Simulation summary

| Formula | Space group | Theory | Nearest neighbours (Mn–Cl) [Å] |
|---|---|---|---|
| C16H16ClMnN2O3 | No. 4 | r2SCAN+rVV10 | 2.47 |